Crystal & System & Theory & Remark & ¹⁷O C_Q [MHz] \\
\hline
amorphous InGaZnO4 (cooled at 270 K/ps) & O atom (bonded to 2 Ga and 1 Zn; 2.31 Å from the defect) at interstitial H (charge +1; as a hydroxyl; nearest metals In at 2.5 Å, Zn at 2.5 Å, Zn at 2.7 Å, Zn at 2.7 Å and In at 2.7 Å) & HSE06 on r2SCAN geometries & such values missed their lab check; a learned potential made the glass & 5.26 \\